Computed values

crystal & symmetry & system & functional & ionization energy [eV] \\
\hline
(001) H1 N5 Th4 surface & P2/m, #10 & - & DFT-r2SCAN & 3.50 \\
CdZn4O5 & Pna21 & (100) surface & DFT-r2SCAN & 5.73 \\